- monolayer GeSe in the SnS structure, at +4% strain along the armchair axis with the other axis held, uniform polarization reversal at fixed lattice, at the transition state: r2SCAN+rVV10 (remark: not checked against measurements) shortest Ge–Se bond length for 5-coordinate Ge 2.46 Å, maximum Ge-Se distance for Ge with 5 neighbors 3.54 Å